1. LiAlH4 in I41/a: GW (G0W0 from PBEsol) computed smallest valence-to-conduction band gap at the same k-point 5.476 eV